{"formula": "Cs2NbSBr5", "sg": "I4mm", "case": "neutral Br-on-S antisite, 36-atom cell, from the pure elements", "xc": "PBEsol", "energy of formation [eV]": -0.40}
{"formula": "NiAu2Zn3", "sg": "P4/mmm", "xc": "PBEsol", "K0 [GPa]": 150}
{"formula": "orthorhombic Cu4Zn2SiGeS4Te4", "sg": "Amm2, orthorhombic", "xc": "r2SCAN", "average distance between Si and its 4 nearest neighbours [Å]": 2.354}
{"formula": "tetragonal cesium nickel bromide (Cs2NiBr5)", "sg": "I4mm, tetragonal", "case": "(100) facet, slab thickness = 18.8 Å", "xc": "r2SCAN", "surface energy [J m-2]": 0.13}
{"formula": "Sc2MnRh3", "sg": "P-3m1", "xc": "r2SCAN", "lowest zone-center optical phonon frequency (negative if imaginary) [1/cm]": 143.1}
{"formula": "hexagonal strontium copper arsenide (SrCuAs)", "sg": "P-6m2, hexagonal", "xc": "r2SCAN", "V/N [A^3/atom]": 22.4}
{"formula": "Ga4Al4N5As3", "sg": "Cm", "case": "neutral Ga vacancy (next to 2 N), 32-atom cell", "xc": "vdW-DF-cx", "density of states N(E) averaged over approximately EF ± 0.4 eV [states/eV per atom]": 0.157}
{"formula": "rhombohedral intermetallic La2PtAl", "sg": "R3m, rhombohedral", "xc": "r2SCAN", "density of states N(E) averaged over approximately EF ± 0.2 eV [states/eV per atom]": 0.845, "avg. Fermi velocity vF [10⁵ m/s]": 3.130}
{"formula": "orthorhombic ordered Ga0.75Al0.25Sb", "sg": "Amm2, orthorhombic", "case": "As-on-Sb substitution (next to 4 Ga), on 1 of 16 sublattice sites", "xc": "r2SCAN", "lattice parameter along the a axis [Å]": 4.333, "unit-cell edge length b [Å]": 8.653, "unit-cell parameter c [Å]": 12.22, "average nearest-neighbor distance at the 4-coordinate dopant site [Å]": 2.517, "atomic volume change ΔΩ/Ω0 [%]": -1.371}
{"formula": "monoclinic PbGe3STe2Se", "sg": "Cm, monoclinic", "xc": "PET-OMat-S (machine-learned potential)", "K0 [GPa]": 30}
{"formula": "tetragonal silver zinc gallium oxide (AgZn2GaO4)", "sg": "I-42m, tetragonal", "case": "(100) facet, slab thickness = 4.8 Å", "xc": "HISS", "calculated bandgap [eV]": 3.00}
{"formula": "orthorhombic nickel germanide (Ni3Ge2)", "sg": "Pmma, orthorhombic", "xc": "HSE06", "density of states N(E) averaged over approximately EF ± 0.2 eV [states/eV per atom]": 0.368}
{"formula": "Ti2Ge", "sg": "P-62m", "case": "(10-10) surface, 11.9 Å film", "xc": "LDA", "remark": "doubtful: it includes the strain energy of another functional's geometry", "surface energy [J m-2]": 2.55}
{"formula": "NiAs-type AlAs", "sg": "P6_3/mmc, hexagonal", "case": "Mn-on-Al substitution, on 1 of 18 sublattice sites", "xc": "rMS-RPBEl", "remark": "doubtful", "density of states N(E) averaged over approximately EF ± 0.4 eV [states/eV per atom]": 0.193}
{"formula": "monoclinic Ga2SeSTe", "sg": "Cc, monoclinic", "xc": "HSE06", "calculated bandgap [eV]": 2.80}
{"formula": "orthorhombic BiSF", "sg": "Pnma, orthorhombic", "xc": "GW (G₀W₀@r2SCAN)", "calculated maximum bandgap in the neighbourhood of the Fermi energy [eV]": 2.770, "calculated energy separation between the highest filled and lowest empty states [eV]": 2.770}